DFT results

Task: estimate the HSE06 on r2SCAN geometries result for an O atom (bonded to 1 In and 2 Ga at 1.82 to 2.23 Å) in reduced-density amorphous InGaZnO4 (ρ = 4.75 g cm⁻³) (undefected host, quenched structure no. 8) (remark: such values missed their lab check; a learned potential made the glass).
Answer: ¹⁷O C_Q 5.31 MHz